Calculated properties

compound	space group	functional	atomic volume [A^3/atom]
trigonal Tl2HgO2	P-3m1, No. 164	r²SCAN+rVV10	22